Calculations on a 2D form of GeS₂Se₂Sn in Pm, monoclinic (3 monolayers) with HSE06 (remark: doubtful) yield an electron affinity of 5.22 eV. With rSCAN, we obtain for a (11-20)-oriented Al₂AsP surface in P3m1, trigonal (3.9 Å thick film) an electron affinity of 3.71 eV. Calculations on a (11-20)-oriented O3-NaO₂Sc surface in R-3m, rhombohedral (9.4 Å thick film) with PBEsol yield an electron affinity of 1.46 eV. With r2SCAN, we obtain for a zinc dopant on an indium site in a sheet of InGaSe₂ (indium gallium selenide) (1-in-8 replacement) (remark: doubtful) an electron affinity of 5.29 eV. Calculations on a (11-20)-oriented beta-NaS surface in P6₃/mmc, hexagonal (4.5 Å thick film) with HSE06 yield an electron affinity of 1.46 eV. Calculations on a (010)-oriented surface of Ta₂O₅ (tantalum oxide) in Cmmm, orthorhombic (19.7 Å thick film) with PBEsol yield an electron affinity of 4.80 eV. In experiments on Ta2O5 (phase not stated), the electron affinity is 3.3 eV. With PBE, we obtain for a 2D form of GeTe an electron affinity of 3.37 eV. With PBEsol+U, we obtain for a (111)-oriented surface of cuprite (Cu₂O) (7.3 Å thick film) an electron affinity of 4.36 eV. In the lab, Cu2O (Pn-3m) shows an electron affinity of 3.1 eV (approximate value).